{"formula": "Ba2PtZnP2", "sg": "P-6m2", "xc": "r2SCAN", "formation enthalpy [eV atom⁻¹]": -1.0}
{"formula": "ReTiC2", "sg": "P63/mmc, hexagonal", "xc": "r2SCAN", "formation enthalpy [eV atom⁻¹]": -0.3}
{"formula": "VO5As", "sg": "C2/c, monoclinic", "xc": "r²SCAN+rVV10", "formation enthalpy [eV atom⁻¹]": -1.9}
{"formula": "YRuB2", "sg": "Pnma", "xc": "r²SCAN+rVV10", "formation enthalpy [eV atom⁻¹]": -0.7}
{"formula": "LuCuCd2Se4", "sg": "Pnma", "xc": "r²SCAN+rVV10", "formation enthalpy [eV atom⁻¹]": -1.0}
{"formula": "Al6Fe2NaSi3", "sg": "P6/mmm, hexagonal", "xc": "PBE", "formation enthalpy [eV atom⁻¹]": -0.3}
{"formula": "YSr2SbO6", "sg": "R-3, rhombohedral", "xc": "r2SCAN", "formation enthalpy [eV atom⁻¹]": -2.9}
{"formula": "LuCCl", "sg": "C2/m", "xc": "r²SCAN+rVV10", "formation enthalpy [eV atom⁻¹]": -1.5}
{"formula": "SrGeN", "sg": "P4/nmm, tetragonal", "xc": "r2SCAN", "formation enthalpy [eV atom⁻¹]": -0.7}
{"formula": "SbBr3", "sg": "P31c", "xc": "r²SCAN+D3", "formation enthalpy [eV atom⁻¹]": -0.6, "experimental value": "SbBr3 (orthorhombic): formation enthalpy -259.4 kJ/mol (298 K)"}
{"formula": "ZnSiO3", "sg": "R-3c, rhombohedral", "xc": "HSE06", "formation enthalpy [eV atom⁻¹]": -2.1, "experimental value": "ZnSiO3 (phase not stated): formation enthalpy -1262 kJ/mol"}
{"formula": "SeBr2Cl2", "sg": "I-42m, tetragonal", "xc": "r²SCAN+rVV10", "formation enthalpy [eV atom⁻¹]": -0.3}
{"formula": "ZnNiC4N4", "sg": "P42/mmc, tetragonal", "xc": "r2SCAN", "formation enthalpy [eV atom⁻¹]": 0.2}
{"formula": "In2Tl3Cl7", "sg": "P-1, triclinic", "xc": "optB86b-vdW", "formation enthalpy [eV atom⁻¹]": -1.1}
{"formula": "PdLi3H4", "sg": "P-6m2, hexagonal", "xc": "PBEsol", "formation enthalpy [eV atom⁻¹]": -0.3}
{"formula": "CuLiGe2Te3", "sg": "R3m, rhombohedral", "xc": "PBE", "formation enthalpy [eV atom⁻¹]": -0.2}